1. bilayer of α-In2Se3-type Ga2S3 (fourfold side up) on α-In2Se3-type Ga2S3 (fourfold side down) sliding from AbBcA BcAaB to AbBcA CaBbC stacking, bottom-up stacking notation, uppercase anions: r2SCAN+rVV10 (remark: not checked against measurements; the shear stress is rough) peak interlayer shear stress (out of AbBcA BcAaB stacking) 343 MPa
2. a bilayer of WSSe (S-W-Se from the bottom) on MoSSe (Se-Mo-S from the bottom) sliding from AbA BcB to AbA CaC stacking, sites lettered from the bottom, anions in capitals, strained to a common lattice: DFT (LDA) (remark: not checked against measurements) peak interlayer shear stress (out of AbA CaC stacking) 665 MPa
3. an antiparallel bilayer of HfS2 on GaS sliding from AbbA BaC to AbbA CbA stacking, sites lettered from the bottom, anions in capitals, strained to a common lattice: DFT (LDA) (remark: not checked against measurements) peak interlayer shear stress (out of AbbA CbA stacking) 498 MPa
4. antiparallel bilayer of MoSe2 on WSe2 sliding from AbA BaB to AbA CbC stacking, site order bottom to top, uppercase = anion, coherently strained layers: DFT (LDA) (remark: not checked against measurements) peak interlayer shear stress (out of AbA BaB stacking) 829 MPa
5. an antiparallel bilayer of CdI2-type ZnCl2 on H-MoTe2 sliding from AbA BaC to AbA CbA stacking, sites lettered from the bottom, anions in capitals, strained to a common lattice: r2SCAN+rVV10 (remark: not checked against measurements; the shear stress is rough) peak interlayer shear stress (out of AbA BaC stacking) 296 MPa
6. anti-aligned HfS₂-on-ZrS₂ bilayer under in-plane interlayer translation from the AbC AcB to the AbC BaC registry, site order bottom to top, uppercase = anion, coherently strained layers: DFT (LDA) (remark: not checked against measurements) peak interlayer shear stress (out of AbC AcB stacking) 260 MPa
7. R-stacked bilayer MoS₂ sliding from the AbA BcB to the AbA CaC configuration, εxx = εyy = -1%, atomic planes listed from the bottom, A/B/C for anions and a/b/c for cations: r2SCAN+rVV10 (remark: not checked against measurements) peak interlayer shear stress 453 MPa, 2D elastic constant C11 of one layer 155.1 N/m, 2D elastic constant C12 of one layer 38.1 N/m
8. bilayer of MoSSe (S-Mo-Se from the bottom) on MoSSe (Se-Mo-S from the bottom) sliding from AbA BaB to AbA CbC stacking, bottom-up stacking notation, uppercase anions: r2SCAN+rVV10 (remark: not checked against measurements) peak interlayer shear stress (out of AbA BaB stacking) 481 MPa
9. an antiparallel bilayer of WSi2N4 on MoSi2N4 sliding from AbBcBbA BaAcAaB to AbBcBbA CbBaBbC stacking, sites lettered from the bottom, anions in capitals, strained to a common lattice: DFT (LDA) (remark: not checked against measurements) peak interlayer shear stress (out of AbBcBbA BaAcAaB stacking) 1158 MPa
10. antiparallel-stacked SnSe₂ bilayer (interlayer sliding, AbC AcB → AbC BaC), εxx = εyy = +4%, atomic planes listed from the bottom, A/B/C for anions and a/b/c for cations: r2SCAN+rVV10 (remark: not checked against measurements) peak interlayer shear stress 445 MPa, 2D elastic constant C11 of one layer 48.9 N/m, 2D elastic constant C12 of one layer 9.9 N/m
11. bilayer of H-WSTe (S-W-Te from the bottom) on WSe2 sliding from AbA BcB to AbA CaC stacking, site order bottom to top, uppercase = anion, coherently strained layers: DFT (LDA) (remark: not checked against measurements) peak interlayer shear stress (out of AbA BcB stacking) 717 MPa
12. parallel-stacked heterobilayer of SnS₂ on ZrS₂ switched from AbC AbC to AbC BcA by interlayer sliding, site order bottom to top, uppercase = anion, coherently strained layers: DFT (LDA) (remark: not checked against measurements) peak interlayer shear stress (out of AbC AbC stacking) 522 MPa
13. an antiparallel bilayer of PtS2 sliding from AbC AcB to AbC BaC stacking, at -2% biaxial strain, sites lettered from the bottom, anions in capitals: r2SCAN+rVV10 (remark: not checked against measurements) peak interlayer shear stress 475 MPa, 2D elastic constant C11 of one layer 100.9 N/m, 2D elastic constant C12 of one layer 31.7 N/m